crystal	symmetry	theory	remark	highest zone-center phonon [cm⁻¹]
tetragonal MoNi2Al	P4/mmm	PBEsol	without LO-TO splitting	333